First-principles data

crystal	theory	interface energy per unit area [J/m2]
InP (110) with a Sb overlayer	DFT (r2SCAN)	0.660
Ga2AsSb (110) with a Bi overlayer	DFT (r2SCAN)	0.443
Si (110) with a Rh2Si overlayer	DFT (r2SCAN)	0.129
BeTe (001) with a Pt2Ge overlayer	DFT (r2SCAN)	0.623
Ge (110) with a Na overlayer	DFT (r2SCAN)	0.0543
Ga2AsSb (110) with a Tm overlayer	DFT (r2SCAN)	-3.14
InAlAs2 (110) with a Ta overlayer	DFT (r2SCAN)	0.559
BeTe (001) with a Ru overlayer	DFT (r2SCAN)	1.72
AlP (001) with a MoSi2 overlayer	DFT (r2SCAN)	1.98
CdSe (000-1) with a TiN overlayer	DFT (r2SCAN)	1.40
InAlP2 (001) with a CoSi overlayer	DFT (r2SCAN)	1.77
ZrSi on GaP(001)	DFT (r2SCAN)	0.835
InAlP2 (110) with a Lu overlayer	DFT (r2SCAN)	-2.06
InAs (110) with a TiSi overlayer	DFT (r2SCAN)	0.837
TiSi2 on AlSb(110)	DFT (r2SCAN)	1.43
Ge (001) with a CaSi overlayer	DFT (r2SCAN)	-0.0165